DFT results

DFT (r2SCAN) predicts that the recoil ejection of MoF from the surface of initially bare Mo(100), then modified (added F: 1.3 per nm²) (kick along the outward normal to the group MoF as a whole with ligands that it shared with its neighbours, which has 9 Mo-Mo and 1 F-Mo bonds to the surface and whose Mo lies 1.69 Å below the highest atom, 0.79 nm² cell at 0 K) (remark: this method missed its lab check on differences between elements' cohesive energies) has a frozen-atom removal energy (to take neutral MoF far away with every atom frozen) of 7.52 eV.
DFT (r2SCAN) predicts that an In atom (bonded to 6 O; 3.80 Å from the defect) at an O vacancy with one H 2.3 Å away (charge -1; as H on metal; the missing O was bonded to 1 In and 2 Ga; the metals nearest to the vacant site are Ga at 1.7 Å, In at 1.7 Å, Ga at 2.2 Å, Zn at 3.2 Å and In at 3.2 Å) in a-InGaZnO (In:Ga:Zn = 2:1:1) (remark: not checked against measurements; a learned potential made the glass; it may ionize in a larger cell; metals trap two of the electrons, and in HSE06 such forms are almost never as stable as charge +1; without the cell's charged background, about 0.2 eV higher per unit of positive charge; with the core hole its sign may differ) has an initial-state In 1s binding-energy shift (relative to its element's mean in the defect-free film) of -0.04 eV and an initial-state In 1s binding-energy shift (relative to the same atom without the defect) of 0.07 eV.